Calculated properties

Compound; Space group; System; Functional; Remark; Defect formation energy [eV]
ZrMnSi2; Pbam; neutral Si vacancy, site 4h at 0.04 0.62 0.5, Si-rich; r2SCAN meta-GGA; -; 2.10
schafarzikite-type MgO4Sb2; -; neutral missing antimony atom, Sb-rich limit; r2SCAN meta-GGA; -; 6.15
Ca3Ga2O12Si3; Ia-3d; neutral missing gallium atom, Ga-rich limit; r2SCAN meta-GGA; -; 10.98
AgCd2GaS4; Pmn21; neutral missing cadmium atom, Cd-rich limit; r2SCAN meta-GGA; -; 3.92
Pb4Th5; P63/mcm; neutral missing lead atom, Pb-rich growth, Wyckoff site 2b at x = 0, y = 0, z = 0; r2SCAN meta-GGA; -; 1.53
Ni2SbZr; P63/mmc; neutral missing nickel atom, Ni-rich limit; r2SCAN meta-GGA; -; 0.58
ilmenite-type LiNbO3; R-3; neutral missing lithium atom, Li-rich limit; r2SCAN meta-GGA; -; 6.05
BaIr4Sn6; I-42m; neutral missing barium atom, Ba-rich limit; r2SCAN meta-GGA; -; 2.39
GeNiSc; Pnma; neutral missing germanium atom, Ge-rich limit; r2SCAN meta-GGA; -; 3.35
CaSiSr; Pnma; neutral missing strontium atom, Sr-rich limit; r2SCAN meta-GGA; -; 2.79
Mn3Sn2; Pnma; neutral missing tin atom, 4c position, (x, y, z) = (0.44, 0.25, 0.1), tin-rich environment; r2SCAN meta-GGA; ends as Mn on Sn's site beside a vacancy of Mn; 1.53
tetragonal ClLaO; -; neutral missing oxygen atom, O-rich limit; r2SCAN meta-GGA; -; 6.75
SrSi6N8; Imm2; neutral Sr vacancy, Sr-rich; r2SCAN meta-GGA; -; 8.17
Ba3P4Sn2; P21/c; neutral missing tin atom, 4e site (0.32, 0.74, 0.89), under Sn-rich conditions; r2SCAN+rVV10; ends as P on Sn's site beside a vacancy of P; 1.31
InGa2Sb3; Cc; neutral In vacancy, In-rich; r2SCAN+rVV10; -; 2.18
CGeMn3; I4/mcm; neutral missing carbon atom, C-rich limit; r2SCAN meta-GGA; -; 0.67